CsAuSe2 (Cmcm, orthorhombic) by r2SCAN+rVV10 => magnitude of the Au quadrupole coupling constant 282 MHz, highest Au NQR frequency 146 MHz
BaIrSnGe (P4/nmm) by r2SCAN => magnitude of the Ir quadrupole coupling constant 267 MHz, highest Ir NQR frequency 133 MHz